Crystal	Case	Theory	Remark	Transition level above valence band of 4H-SiC (0/-1) [eV]
B on C's site near the interface of SiO2 on the polar faces of 4H-SiC	1.3 Å into the 4H-SiC from interface 1, the Si face, (0001), of 4H-SiC against SiO2	HISS	one site in one model; the same calculation in HSE06 missed its lab check	0.91